Computed values

Compound, System, Method, Computed width of the largest electronic gap close to E_F [eV], Computed energy gap between occupied and unoccupied states [eV], experimental value
hexagonal perovskite Ba₅Nb₄O₁₅, "Al dopant on a Nb site (3-fold site), 1 out of 4", r2SCAN+rVV10, 1.675, 0.512, "undoped Ba5Nb4O15 (layered perovskite, P-3m1): band gap = 3.85 eV"